Computed values

Crystal & System & Theory & Shortest nonbonded F···Si distance between adsorbate F and surface Si [Å] & Maximum change in S–F bond length upon adsorption [Å] \\
\hline
SF$_6$ adsorbed on α-quartz SiO$_2$(0001) with 9.7 × 10¹⁴ geminal silanols per cm² & intact molecule, surface coverage 0.70 nm^-2 & r2SCAN+rVV10 & 3.19 & 0.011 \\